Calculated properties

Task: estimate the RPBE on r²SCAN+rVV10 geometries result for a shorted capacitor of tetragonal (P42/nmc) Hf0.5Zr0.5O2 (100) between O-ended IrO2(100) electrodes (8 cation planes thick, ordered alloy, clamped to the polar phase's lattice, pseudocubic indices, fourfold axis in the plane along the polar phase's long axis, rutile IrO2 strained to fit the film, abrupt single-domain model) (remark: not checked against measurements; an electrode reconstructed; the reference film became distorted at an interface).
Answer: energy relative to the same capacitor with a polar film -5 meV per formula unit and part of the energy relative to the polar capacitor that comes from the two interfaces and the field -0.67 J/m²